{"compound": "InGaZnO4 in a low-density amorphous state at 4.75 g/cm³", "system": "24 Ga atoms, quenched structure 4, no defects", "method": "r2SCAN meta-GGA", "remark": "such values missed their lab check; a learned potential made the glass", "mean absolute ⁷¹Ga NQCC (C_Q) over all Ga nuclei [MHz]": 18.7, "mean abs(C_Q) of ⁷¹Ga (22 sites, Ga–O CN = 4) [MHz]": 19.2}
{"compound": "amorphous indium-gallium oxide (1:1 In:Ga)", "system": "36 Ga atoms, quenched structure 4, no defects", "method": "LAK on r2SCAN geometries", "remark": "such values missed their lab check; a learned potential made the glass", "mean absolute ⁷¹Ga NQCC (C_Q) over all Ga nuclei [MHz]": 15.3, "mean abs(C_Q) of ⁷¹Ga (27 sites, Ga–O CN = 4) [MHz]": 14.9, "mean abs(C_Q) of ⁷¹Ga (8 sites, Ga–O CN = 5) [MHz]": 16.5}
{"compound": "amorphous phase of In-Ga-Zn-O with 2:3:1 cation stoichiometry", "system": "36 Ga atoms, quenched structure 2, no defects", "method": "r2SCAN with semicore states", "remark": "such values missed their lab check; a learned potential made the glass", "mean absolute ⁷¹Ga NQCC (C_Q) over all Ga nuclei [MHz]": 17.6, "mean abs(C_Q) of ⁷¹Ga (23 sites, Ga–O CN = 4) [MHz]": 18.5, "mean abs(C_Q) of ⁷¹Ga (12 sites, Ga–O CN = 5) [MHz]": 16.5}